Calculated properties

According to DFT-r2SCAN, IrLi8O6 [R-3, rhombohedral] has a ΔE_hull of 13 meV atom⁻¹, a cohesive energy of 4.26 eV per atom, a mass density of 4.57 g/cm^3, a heat of formation with spin-orbit effects included of -1.816 eV per atom and an E_coh with spin-orbit coupling of 4.22 eV per atom.